Computed values

According to HSE06, a complex of added chlorine and a trivalent silicon center (back-bonded to three C) near the interface in Al2O3-covered 4H-SiC(0001) (depth 0.9 Å in the 4H-SiC, Al2O3 on Si-face (0001), interface 1) (remark: one site in one model; the site was built around H, so may be tight; a lower structure may be missing; the passivant also bonds to other atoms; not checked against measurements) has a ΔE_pass (molecular Cl2 reference, EF at 4H-SiC midgap, negative if exothermic) of -2.85 eV and a passivation energy ΔE_pass with HCl as precursor and 1/2 H2 as by-product (negative = exothermic), EF at midgap of 4H-SiC of -1.87 eV.

According to HSE06, a Si dangling bond (backed by three O) with added Cl near the interface of SiO2 on Si0.5Ge0.5(001) strained to Si (3.2 angstroms inside the SiO2 (amorphous) from interface 2) (remark: one site in one model; the site was built around H, so may be tight; a lower structure may be missing; not checked against measurements) has a defect passivation energy with a reservoir of Cl2 molecules and a mid-gap Fermi level in Si0.5Ge0.5 (negative for an exothermic reaction) of -3.62 eV and a reaction energy for defect + HCl → passivated defect + 1/2 H2 (negative if exothermic), Fermi level at midgap of Si0.5Ge0.5 of -2.64 eV.